{"formula": "Cd2SbP2I", "sg": "C2/c", "xc": "r²SCAN+rVV10", "energy separation ΔE to the next valence band [eV]": 0.05}
{"formula": "InHf2P3O12", "sg": "R-3c", "xc": "DFT-r2SCAN", "energy separation ΔE to the next valence band [eV]": 0.00}
{"formula": "SnBi2F8", "sg": "C2/m", "xc": "DFT-r2SCAN", "energy separation ΔE to the next valence band [eV]": 0.43}
{"formula": "LiTl2VO4", "sg": "Cmc21", "xc": "DFT-r2SCAN", "energy separation ΔE to the next valence band [eV]": 0.05}
{"formula": "ordered LiSr0.5Ca0.5Br3", "sg": "R3", "xc": "r²SCAN+rVV10", "energy separation ΔE to the next valence band [eV]": 0.01}
{"formula": "BaAs2Te4", "sg": "Fdd2", "xc": "r²SCAN+rVV10", "energy separation ΔE to the next valence band [eV]": 0.17}
{"formula": "Ag5Br4F", "sg": "R3m", "xc": "r²SCAN+rVV10", "energy separation ΔE to the next valence band [eV]": 0.00}
{"formula": "C18H14O", "sg": "P-1", "xc": "r²SCAN+rVV10", "energy separation ΔE to the next valence band [eV]": 0.11}
{"formula": "C15H15N3OS", "sg": "P-1", "xc": "r²SCAN+rVV10", "energy separation ΔE to the next valence band [eV]": 0.00}
{"formula": "C20H13ClS", "sg": "P-1", "xc": "r²SCAN+rVV10", "energy separation ΔE to the next valence band [eV]": 0.00}
{"formula": "PbFrI2Br", "sg": "P4/mmm", "xc": "r²SCAN+rVV10", "energy separation ΔE to the next valence band [eV]": 1.10}
{"formula": "Mg2Cs2Po3", "sg": "C2/m", "xc": "r²SCAN+rVV10", "energy separation ΔE to the next valence band [eV]": 0.39}
{"formula": "tetragonal tungstic oxide", "sg": "P4/ncc", "xc": "DFT-r2SCAN", "energy separation ΔE to the next valence band [eV]": 0.00}
{"formula": "CaSi(BO3)2", "sg": "R-3", "xc": "DFT-r2SCAN", "energy separation ΔE to the next valence band [eV]": 0.00}
{"formula": "rubidium dititanate", "sg": "C2/m", "xc": "DFT-r2SCAN", "energy separation ΔE to the next valence band [eV]": 0.07}
{"formula": "Sn2CsBr5", "sg": "I4/mcm", "xc": "r²SCAN+rVV10", "energy separation ΔE to the next valence band [eV]": 0.00}